Formula	Symmetry	System	Theory	Remark	Result
Ca-Zr-Ir compound CaZrIr2	P4/mmm, no. 123	neutral calcium-on-zirconium antisite, 32-atom cell	MVS	-	density of states within about 0.4 eV of the Fermi level 0.343 states/eV per atom
Hf3ZrO	Pm-3m	-	DFT-r2SCAN	-	density of states within about 0.4 eV of the Fermi level 0.680 states/eV per atom
Ti5Si3	P63/mcm	Hf substituting for Ti (8-fold site), 1 in 30	WC	-	density of states within about 0.4 eV of the Fermi level 0.717 states/eV per atom
D022 vanadium trialuminide	-	substitutional mercury on the aluminum site (site 2 of 2), 1 in 27	r2SCAN+SOC	-	density of states within about 0.4 eV of the Fermi level 0.308 states/eV per atom
Rh-Cu-Al compound RhCu2Al3	P-3m1, no. 164	neutral aluminum-on-rhodium antisite, 36-atom cell	r2SCAN+D3(BJ)	-	density of states within about 0.4 eV of the Fermi level 0.237 states/eV per atom
Ru-Co compound Ru2Co3	P3m1, no. 156	substitutional palladium on the cobalt site (site 4 of 6), 16.7% Pd	DFT-r2SCAN	-	density of states within about 0.4 eV of the Fermi level 0.858 states/eV per atom; spin polarisation near the Fermi level -30.41 %; net spin moment of the cell 9.259 μB; largest spin moment on one atom 2.053 μB
HfPt3Se5Te3	P3m1, no. 156	substitutional arsenic on the selenium site (site 4 of 5), 1 in 15	DFT-r2SCAN	-	density of states within about 0.4 eV of the Fermi level 0.250 states/eV per atom
Sc-Ni-Al compound Sc2NiAl8	P4/mmm, no. 123	neutral nickel-on-scandium antisite, 44-atom cell	DFT-PBEsol	-	density of states within about 0.4 eV of the Fermi level 0.342 states/eV per atom
Sc3Pd4Ag	R-3m	-	r2SCAN+rVV10	-	density of states within about 0.4 eV of the Fermi level 0.561 states/eV per atom
SrNiSi3	I4mm	-	DFT-PBEsol	-	density of states within about 0.4 eV of the Fermi level 0.317 states/eV per atom
Hf-Ir-Au compound Hf3Ir2Au3	P-62m, no. 189	substitutional palladium on the gold site, 1 in 9	DFT-PBEsol	doubtful	density of states within about 0.4 eV of the Fermi level 0.504 states/eV per atom
Cr-Au-Ag compound CrAu8Ag2	P-1, no. 2	-	DFT-HSE06	not the ground state	density of states within about 0.4 eV of the Fermi level 0.253 states/eV per atom; spin polarisation near the Fermi level 6.19 %; largest spin moment on one atom 4.138 μB
La3SnO2 (lanthanum tin oxide)	I4/mmm, no. 139	substitutional nitrogen on the oxygen site, 1 in 10	SG4	-	density of states within about 0.4 eV of the Fermi level 0.376 states/eV per atom
RuPt2Ni2Al5	P4mm	-	optB86b-vdW	-	density of states within about 0.4 eV of the Fermi level 0.391 states/eV per atom
TaWB (tantalum tungsten boride)	P4/mbm, no. 127	-	DFT-PBEsol	-	density of states within about 0.4 eV of the Fermi level 0.415 states/eV per atom
Al2B5N5As2	R3m, no. 160	substitutional phosphorus on the nitrogen site (site 4 of 5), 20% P	vdW-DF-cx	-	density of states within about 0.4 eV of the Fermi level 0.090 states/eV per atom